First-principles data

Li2Sn5 [P4/mbm], (100) surface, 15.2 Å film | vdW-DF-cx | surface energy per unit area 0.68 J m⁻²
ordered In0.5Ga0.5As0.5Sb0.5 [R3m, rhombohedral], (11-20) slab, 6.6 Å thick film | PET-MAD-S 1.6 (machine-learned potential) | surface energy per unit area 0.59 J m⁻²
HCdOCl [P63mc], (11-20) surface, 7.3 Å film | MACE-MPA-0 (machine-learned potential) | surface energy per unit area 0.31 J m⁻²
Nb3VC2 [P3m1, trigonal], (11-20) slab, 9.3 Å thick film | DFT (PBEsol) (remark: doubtful: it includes the strain energy of another functional's geometry) | surface energy per unit area 3.18 J m⁻²
ZrMoN2 [P-6m2, hexagonal], (11-20) slab, 7.4 Å thick film | DFT (PBEsol) | surface energy per unit area 2.34 J m⁻²
ordered Ta0.5Nb0.5P [Pc, monoclinic], (010) slab, 4.7 Å thick film | PET-MAD-S 1.6 (machine-learned potential) | surface energy per unit area 2.14 J m⁻²
ordered Ta0.5Nb0.5N [P-6m2, hexagonal], (11-20) slab, 4.4 Å thick film | DFT (PBEsol) | surface energy per unit area 3.38 J m⁻²
TiVCo2Si2 [P21/m], (010) surface, 7.2 Å film | DFT-LDA | surface energy per unit area 3.25 J m⁻²
cadmium hafnate (CdHfO3) [R3c, rhombohedral], (11-20) slab, 8.3 Å thick film | r2SCAN meta-GGA | surface energy per unit area 1.41 J m⁻²
NbMo [Cmmm, orthorhombic], (100) slab, 6.5 Å thick film | PET-OMAD-S (machine-learned potential) | surface energy per unit area 3.14 J m⁻²
TaNb2 [Fmmm, orthorhombic], (001) slab, 7.0 Å thick film | DFT (PBE) | surface energy per unit area 2.04 J m⁻²
CoMn [R-3m, rhombohedral], (10-10) slab, 3.5 Å thick film | MEAM (force field) | surface energy per unit area 1.72 J m⁻²